Computed values

formula & symmetry & system & theory & remark & result \\
\hline
Si$_{32}$P$_4$O$_{74}$ supercell representing PSG with Si/P = 8 & - & reaction Si-O + NH3 → Si-NH2 + H-O of one molecule with one Si-O bond, bond with the minimum transition-state energy among those sampled & rev-vdW-DF2 on r2SCAN+rVV10 geometries & barely checked against measurements; the glass is a bond-switching model; probably about 0.2 eV too low, to judge by coupled cluster on molecules; a higher saddle may lie on the way & barrier to reaction from the molecule's energetically most favourable state beside the bond 1.09 eV \\
cubic Y2O3 & Ia-3 & interstitial H, charge -1, atom: Y with 6 O at 2.24 to 2.39 Å and 1 H at 2.31 Å, 2.3 Å from the defect & r2SCAN ΔSCF & such values missed their lab check, which had only other elements & yttrium 3d core-electron binding energy minus its value at the same site in the defect-free lattice -0.31 eV; Y 3d binding energy minus its site-averaged value in the defect-free lattice -0.34 eV; Y 3d initial-state CLS vs. the equivalent site in defect-free bulk -0.24 eV; core-hole screening component of the yttrium 3d XPS chemical shift vs. the same crystallographic site in the defect-free crystal -0.07 eV \\
bixbyite In$_2$O$_3$(111) with a bridging hydroxyl coverage of 3.4 OH/nm² & - & reaction O-H* + O-ZnEt* → (O)2Zn* + C2H6 (later ligand exchange; following O-H* + ZnEt2 → O-ZnEt* + C2H6; the grafted Zn is bonded to one O and one OH of the surface), in-plane supercell area 1.78 nm² & HSE06-D3(BJ)//r2SCAN+rVV10 & r2SCAN+rVV10 missed its lab check on barriers; may be largely strain; the saddle covers only part of the step & activation energy 1.66 eV; reverse barrier from the adsorbed products 0.53 eV \\
vacancy-compensated Sr-doped Pca2₁ HfO$_2$, Sr on 3.12% of cation sites and vacancies on 1.56% of O sites & - & (001)-oriented film at 0% biaxial strain, single Hf$_{31}$SrO$_{63}$ special quasirandom structure & r2SCAN+rVV10 & - & volume per cation 33.36 Å^3; average polar distortion amplitude per anion, measured from the fluorite positions 0.282 Å; mean biaxial stress (tension positive) 0.0 GPa \\
MoOCl$_4$* dissociation to MoCl$_4$* + O* over the hexagonal MoSi$_2$(10$\bar{1}$1) surface with Si termination & - & - & r2SCAN+rVV10//rev-vdW-DF2 & the same calculation in rev-vdW-DF2 missed its lab check; it probably has a faster way to split; only an estimate, as no saddle converged; further bonds break past the saddle & intrinsic activation energy of the surface step, from the adsorbed reactant 0.81 eV; transition-state energy referenced to the vapor-phase reactant -3.03 eV \\
interstitial Ca atom in amorphous SiOC with 9% C and no H & - & lowest-energy site per supercell, averaged over supercells & r2SCAN+rVV10 on r2SCAN geometries & not checked against measurements; the glass is a bond-switching model; a charge between them is left out, as it didn't stay on the guest & charge-state transition level (2+/0) referenced to the VBM 2.84 eV \\
gaseous SnCl2(NMe3) & - & name: dichloro(trimethylamine)tin & ωB97X-D3(BJ) & - & net Hirshfeld charge on the Sn atom 0.31 e; net charge on each Cl atom from Hirshfeld population analysis -0.29 e; Hirshfeld charge on the trimethylamine ligand 0.27 e \\
binding of Cl⁻ to [Sr(H$_2$O)$_9$]²⁺ in water to give [SrCl(H$_2$O)$_7$]⁺ and 2 H$_2$O & - & - & ωB97M-V/C-PCM//B3LYP-D4 with no outer waters & the same calculation in ωB97M-V/SMD missed its lab check & log₁₀ K$_{bind}$ (25 °C) 1.1 \\
Ca-Hf co-doped h-BN-like AlN (12.5% Ca, 12.5% Hf of cation sites), constrained to be planar & - & zero pressure, one Al$_{36}$Ca$_6$Hf$_6$N$_{48}$ SQS & r2SCAN+rVV10 & - & mean Bader charge on Al atoms 2.51 e; mean Bader charge on Hf atoms 2.35 e; mean Bader charge on Ca atoms 1.40 e; mean Bader charge on N atoms -2.35 e \\
COS adsorbed on the bare (0001) facet of Co & - & non-dissociative adsorption, θ = 1.19 nm⁻² & r2SCAN+rVV10 & at best metastable, as a reacted form is lower in r2SCAN+rVV10 & E$_{def}$(surface) 0.07 eV; E(adsorbate in adsorbed geometry) − E(relaxed free adsorbate) 0.02 eV; interaction energy of adsorbate and substrate frozen in their adsorbed geometries -0.60 eV; dispersion component of the adsorption energy from the nonlocal correlation functional -0.26 eV; zero-point vibrational energy difference upon adsorption 0.00 eV; highest harmonic wavenumber of the adsorbate 2071 1/cm \\
single gas-phase pair of neutral Mn and Cu atoms & - & lowest electronic state found, head-on collision, vs. center-of-mass energy & scalar-relativistic ωB97M-V & not checked against measurements & distance of closest approach at 1 eV 1.844 Å; distance of closest approach at 3 eV 1.691 Å; distance of closest approach at 10 eV 1.456 Å; distance of closest approach at 30 eV 1.210 Å; distance of closest approach at 100 eV 0.945 Å; distance of closest approach at 300 eV 0.724 Å \\
amorphous indium zinc oxide with an atomic In:Zn ratio of 2:1 & - & In atom (bonded to 5 O at 2.11 to 2.19 Å), defect-free, melt-quenched sample 2 & LAK on r2SCAN geometries & such values missed their lab check, which had only other elements; a learned potential made the glass; the sign means little, as η is near 1 & C_Q(¹¹⁵In) -50 MHz \\
non-crystalline In–Ga–Zn oxide with [In]:[Ga]:[Zn] = 2:1:2 & - & In atom (with a share of the trapped electrons; neighbours O at 2.09, 2.16, 2.26 and 2.30 Å; nearest metal Ga at 2.59 Å; 3.62 Å from the defect) at an O vacancy holding one H (charge -1; as H on metal; the missing O was bonded to 2 Ga and 1 Zn; nearest metals Zn at 1.7 Å, Ga at 1.8 Å, Ga at 2.6 Å, Zn at 2.9 Å and In at 3.2 Å) & LAK on r2SCAN geometries & such values missed their lab check, which had only other elements; a learned potential made the glass; it may ionize in a larger cell; metals trap two of the electrons, and in HSE06 such forms are almost never as stable as charge +1; includes a lasting rearrangement of the glass & C_Q(¹¹⁵In) 195 MHz; quadrupole asymmetry parameter η 0.48 \\
glassy InGaZnO$_4$ & - & Zn atom (with a share of the trapped electrons; neighbours O at 2.00, 2.02 and 2.05 Å; nearest metal Zn at 2.51 Å; 1.75 Å from the defect) at an O vacancy (charge 0; the missing O was bonded to 1 Ga and 3 Zn; nearest metals Zn at 1.7 Å, Zn at 1.8 Å, Ga at 1.8 Å, Zn at 2.6 Å and In at 3.4 Å) & HSE06 ΔSCF on r2SCAN geometries & not checked against measurements; a learned potential made the glass & Zn 2p XPS binding energy shift vs. the mean over Zn atoms in the defect-free film 0.16 eV \\
vacancy-compensated Sc-doped Pca2₁ Hf$_{0.5}$Zr$_{0.5}$O$_2$, Sc on 18.8% of cation sites and vacancies on 4.69% of O sites & - & σ = 0, Hf$_{13}$Zr$_{13}$Sc$_6$O$_{61}$ SQS (one configuration), monodomain, direction 1 = longest axis, direction 3 = +P defined from the fluorite structure & DFT (r2SCAN) & not checked against measurements; the polar phase is strongly distorted; a more distorted form of the stress-free polar phase is lower; uncertain, as one strain is very soft & d$_{31}$ 8.3 pm/V; d$_{32}$ -4.5 pm/V; d$_{15}$ 13.6 pm/V; d$_{24}$ 21.7 pm/V \\
aqueous conversion of [Pb(H3SiO4)(H2O)3]⁺ (distorted seesaw, singlet, ligand bound by 1 O, protonated at O ×3) to [Pb(H3SiO4)(H2O)4]⁺ (square pyramidal, singlet, ligand bound by 1 O, protonated at O ×3) & - & balanced by liquid water; ligand, in any protonation state: silicate & r2SCAN-D4/SMD//B3LYP-D4 with no outer waters & not checked against measurements & standard-state Gibbs free energy change (25 °C) 7.5 kJ/mol \\
Cu & Fm$\bar{3}$m, No. 225 & kink in the step along [1-10] on the (110) surface, from the unreconstructed (15 17 $\bar{3}$) vicinal surface, kink spacing 7.6 Å, terrace width 9.5 Å & r2SCAN+rVV10 on rescaled PBEsol geometries & this method missed its lab check; not converged with the slab's thickness or the k-mesh & formation energy per kink 170 meV; estimated mean kink–kink distance for noninteracting thermal kinks at T = 25 °C 93 nm; estimated mean kink–kink distance for noninteracting thermal kinks at T = 200 °C 8.3 nm; estimated mean kink–kink distance for noninteracting thermal kinks at T = 400 °C 2.6 nm \\
isolated slab with 8 metal-atom layers built from bulk ferroelectric Pca21 ZrO$_2$ in the (110) orientation & - & bulk P along [001], 3 surface oxygen per face per 37 Å² cell replaced, each by 2 fluorine atoms & r2SCAN+rVV10 & not checked against measurements; it may have no barrier to the lower form; only metastable & interlayer spacing between cation layers 7 and 8 (numbered from the surface with the higher vacuum level) 1.673 Å \\
Co(iPr-amd) adsorbed on Co/Si-terminated CoSi2(110) & - & iPr-amd: N,N'-diisopropylacetamidinate & optB88-vdW//rev-vdW-DF2 & the same calculation in rev-vdW-DF2 missed its lab check & energy of formation from Co(s), CH$_4$(g), NH$_3$(g) and H$_2$(g) 4.21 eV \\
1L WSSe (S-W-Se, S side down) on 1L WSe$_2$ in the AbA BcB configuration & - & stacking order: bottom → top, anions: uppercase, in-plane lattices: strained to match & optB86b-vdW & not checked against measurements; sensitive to the choice of valence shells & interlayer distance between facing atomic planes 3.087 Å \\
Ta$_3$N$_5$ with an amorphous structure & - & reaction Ta-N + H2O → Ta-OH + H-N of one molecule with one Ta-N bond, 3-bond average, typical sites & PBE0-D3(BJ) on r2SCAN+rVV10 geometries & the same calculation in r2SCAN+rVV10 missed its lab check on reaction energies; a learned potential made the glass; the search is unsure in glasses with a metal; many such bonds gave no path; at some sites the attacked bond doesn't fully break & reaction energy ΔE referenced to the isolated molecule and the bare glass, negative if favorable -0.78 eV \\
SrTiO$_3$ in its perovskite form & - & (111) film clamped to the lattice of SrVO3, space group P-1, pseudocubic axes a ≤ b ≤ c & PBEsol on r2SCAN+rVV10 geometries & this method missed its lab check & ε$_∞$,aa 6.29; optical dielectric constant along the b axis 6.29; optical-frequency dielectric constant for E ∥ c 6.29 \\
TiN & Fm$\bar{3}$m, No. 225 & under [100] uniaxial compressive stress & DFT (r2SCAN) & - & relative volume change at 0.8% compressive strain -0.5 %; relative volume change at 2% compressive strain -1.3 %; relative volume change at 4% compressive strain -2.5 %; relative volume change at 6% compressive strain -3.6 %; relative volume change at 8% compressive strain -4.9 %; relative volume change at 10% compressive strain -5.9 % \\
Nb & Im$\bar{3}$m, No. 229 & substitutional In & RPBE + defect scattering theory & - & residual resistivity per atomic percent in the dilute limit 5.17 μΩ cm per at.% \\